Compound	Space group	System	Method	Remark	Result
AlSb	F-43m	recoiling Sb atom, bonded to 4 Al, 144-atom cell at 0 K, kicked along [0.32 -0.48 1], 26° from pointing at a bonded neighbour, on a line that passes 1.2 Å from the Al atom 2.4 Å ahead, one trajectory after a recoil of 14.3 eV	r2SCAN	not checked against measurements	max. PE over trajectory frames (perfect lattice taken as zero) 11.66 eV
WS2 (tungsten disulphide)	-	W recoil, 2H polytype, 6-fold S-coordinated, 150-atom supercell at 0 K, r2SCAN+rVV10 lattice constants, recoil along [0.69 0.31 -1 -0.51], 31° from the nearest bond direction, impact parameter 1.2 Å to the S atom 2.1 Å ahead, single trajectory at a 17.2 eV recoil	PBEsol on r2SCAN geometries	not checked against measurements	max. PE over trajectory frames (perfect lattice taken as zero) 13.60 eV
Al2O3	-	recoiling Al atom, corundum structure, bonded to 6 O, 190-atom cell at 0 K, kicked along [0.22 -0.47 0.25 1], 41° from pointing at a bonded neighbour, on a line that passes 0.7 Å from the Al atom 2.6 Å ahead, one trajectory after a recoil of 39.1 eV	r2SCAN	not checked against measurements	max. PE over trajectory frames (perfect lattice taken as zero) 25.54 eV
GaP (gallium(III) phosphide)	F-43m	P recoil, 14.3 eV transferred to an atom coordinated to 4 Ga, single event, 144 atoms per cell, 0 K, initial momentum along [0.75 0.4 1], 54° off the direction to a bonded atom, P lying 3.6 Å downrange at a lateral offset of 1.3 Å	r2SCAN molecular dynamics	-	potential energy increase ΔU with respect to the ideal lattice after 3.59 fs 0.61 eV; potential energy increase ΔU with respect to the ideal lattice after 6.04 fs 1.47 eV; potential energy increase ΔU with respect to the ideal lattice after 8.59 fs 2.46 eV; potential energy increase ΔU with respect to the ideal lattice after 12.6 fs 3.66 eV; potential energy increase ΔU with respect to the ideal lattice after 18.29 fs 4.57 eV; potential energy increase ΔU with respect to the ideal lattice after 26.01 fs 6.71 eV